r²SCAN+rVV10 gives orthorhombic NiGe(011) grown on orthorhombic InGaN2(110) [wurtzite (10-10)] (remark: this method failed a lab check: work of separation) an ideal work of separation of 2.21 J/m^2.
r²SCAN+rVV10 gives tetragonal BaO2(001) grown on chalcopyrite MgGeAs2(001) an ideal work of separation of 0.960 J/m^2, a closest atomic contact across the interface of 1.77 angstrom and an interfacial dipole shift of -0.557 eV.
r²SCAN+rVV10 gives cubic GaAs(110) grown on cubic RbF(100), fit 2 an ideal work of separation of 0.160 J/m^2, a closest atomic contact across the interface of 3.51 angstrom and an interfacial dipole shift of 0.199 eV.
r²SCAN+rVV10 predicts that cubic LaZn(110) grown on cubic LuNiSb(110) (remark: this method failed a lab check: work of separation) has an ideal work of separation of 1.97 J/m^2.
r²SCAN+rVV10 gives tetragonal Ta2Si(112) grown on cubic CdSe(111)A (remark: this method failed a lab check: work of separation) an ideal work of separation of 1.89 J/m^2.
r²SCAN+rVV10 predicts that Fm-3m VN(100) on R-3m RbHoS2(0001) (remark: this method failed a lab check: work of separation) has an ideal work of separation of 0.284 J/m^2.
r²SCAN+rVV10 gives orthorhombic CaCl2(010) grown on rhombohedral LaCuO2(11-20) an ideal work of separation of 0.849 J/m^2, a closest atomic contact across the interface of 2.34 angstrom and an interfacial dipole shift of 3.37 eV.
r²SCAN+rVV10 predicts that rutile RuO2(100) grown on cubic Nb3Sn(110) has an ideal work of separation of 6.55 J/m^2, a closest atomic contact across the interface of 1.97 angstrom and a contact potential across the interface of 2.08 eV.
r²SCAN+rVV10 gives orthorhombic BaSiO3(001) grown on cubic SrSe(100) an ideal work of separation of 0.800 J/m^2, a closest atomic contact across the interface of 2.49 angstrom and an interfacial dipole shift of -1.54 eV.
r²SCAN+rVV10 gives P-62m TaN(10-10) on P42/mnm TaO2(100) an ideal work of separation of 5.21 J/m^2, a closest atomic contact across the interface of 2.12 angstrom and a contact potential across the interface of 0.431 eV.
r²SCAN+rVV10 predicts that rhombohedral Y2C(0001) grown on cubic HfRu(110) has an ideal work of separation of 2.90 J/m^2, a closest atomic contact across the interface of 2.88 angstrom and a contact potential across the interface of -0.566 eV.
r²SCAN+rVV10 predicts that cubic Laves phase ScNi2(110) grown on fcc Cu(110), fit 3 has an ideal work of separation of 4.15 J/m^2, a closest atomic contact across the interface of 2.40 angstrom and a contact potential across the interface of -0.356 eV.
r²SCAN+rVV10 gives cubic Ir(110) grown on orthorhombic YAlO3(001) (remark: this method failed a lab check: work of separation) an ideal work of separation of 2.15 J/m^2.
r²SCAN+rVV10 predicts that tetragonal CdSnAs2(110) grown on cubic CdSe(110) has an ideal work of separation of 1.07 J/m^2, a closest atomic contact across the interface of 2.58 angstrom and an interfacial dipole shift of -0.221 eV.
r²SCAN+rVV10 gives cubic YMg(100) grown on tetragonal Sr2TiO4(001) (remark: this method failed a lab check: work of separation) an ideal work of separation of 2.20 J/m^2.
r²SCAN+rVV10 gives orthorhombic TiSi(001) grown on trigonal PtSe2(0001) an ideal work of separation of 1.07 J/m^2, a closest atomic contact across the interface of 2.39 angstrom and a contact potential across the interface of -0.963 eV.
r²SCAN+rVV10 predicts that monoclinic ZrS3(001) grown on tetragonal WO3(001) has an ideal work of separation of 0.156 J/m^2, a closest atomic contact across the interface of 3.05 angstrom and an interfacial dipole shift of -0.256 eV.
r²SCAN+rVV10 predicts that orthorhombic NiGe(101) grown on cubic AlAs(110) (remark: this method failed a lab check: work of separation) has an ideal work of separation of 1.52 J/m^2.
r²SCAN+rVV10 predicts that hexagonal Nb3Se4(10-10) grown on bcc Mo(100) has an ideal work of separation of 2.47 J/m^2, a closest atomic contact across the interface of 2.47 angstrom and a contact potential across the interface of -0.510 eV.
r²SCAN+rVV10 predicts that cubic Ca(110) grown on hexagonal CaIn2P2(10-10), fit 2 (remark: this method failed a lab check: work of separation) has an ideal work of separation of 1.64 J/m^2.
r²SCAN+rVV10 gives orthorhombic MoO3(100) grown on cubic CaO(100) an ideal work of separation of 0.561 J/m^2, a closest atomic contact across the interface of 2.54 angstrom and an interfacial dipole shift of 2.56 eV.
r²SCAN+rVV10 predicts that Cr(110) on Ca-ended CaSnO3(010) (orthorhombic perovskite structure) (remark: this method failed a lab check: a work of adhesion's change between two substrates) has an ideal work of separation of 1.32 J/m^2, a work of adhesion (limited to the metal's work of cohesion) of 1.32 J/m^2 and a wetting angle θ of 125 degrees.
r²SCAN+rVV10 predicts that Im-3 IrP3(100) on P-421m BaTe3(001) has an ideal work of separation of 1.07 J/m^2, a closest atomic contact across the interface of 2.53 angstrom and an interfacial dipole shift of 0.373 eV.
r²SCAN+rVV10 predicts that cubic MgS(100) grown on tetragonal ZrO2(101), fit 4 has an ideal work of separation of 0.730 J/m^2, a closest atomic contact across the interface of 2.01 angstrom and an interfacial dipole shift of -0.192 eV.
r²SCAN+rVV10 predicts that cubic GaAs(100) grown on cubic BaSnO3(100), fit 2 has an ideal work of separation of 1.52 J/m^2, a closest atomic contact across the interface of 1.84 angstrom and an interfacial dipole shift of -0.194 eV.
r²SCAN+rVV10 gives tetragonal PdS(101) grown on cubic SrTiO3(110), fit 2 an ideal work of separation of 0.879 J/m^2, a closest atomic contact across the interface of 2.04 angstrom and an interfacial dipole shift of 1.27 eV.
r²SCAN+rVV10 gives bcc V(110) grown on fluorite-type NiSi2(111) an ideal work of separation of 3.89 J/m^2, a closest atomic contact across the interface of 2.36 angstrom and a contact potential across the interface of 0.321 eV.
r²SCAN+rVV10 gives P63/mmc MoS2(0001) on Amm2 BaTiO3(100) an ideal work of separation of 0.529 J/m^2, a closest atomic contact across the interface of 2.81 angstrom and an interfacial dipole shift of -0.270 eV.
r²SCAN+rVV10 gives hexagonal MoS2(0001) grown on tetragonal SrS2(112) an ideal work of separation of 0.425 J/m^2, a closest atomic contact across the interface of 2.97 angstrom and an interfacial dipole shift of 0.750 eV.
r²SCAN+rVV10 predicts that hexagonal WC(10-10) grown on anti-ThCr2Si2-type Gd2BiO2(001), fit 2 has an ideal work of separation of 3.45 J/m^2, a closest atomic contact across the interface of 2.44 angstrom and a contact potential across the interface of 1.40 eV.
r²SCAN+rVV10 gives cubic BAs(110) grown on rhombohedral NaYS2(10-14), fit 3 an ideal work of separation of 0.375 J/m^2, a closest atomic contact across the interface of 1.98 angstrom and an interfacial dipole shift of 0.814 eV.
r²SCAN+rVV10 gives hexagonal Mo2GaC(0001) grown on cubic Si(111), fit 3 (remark: this method failed a lab check: work of separation) an ideal work of separation of 3.79 J/m^2.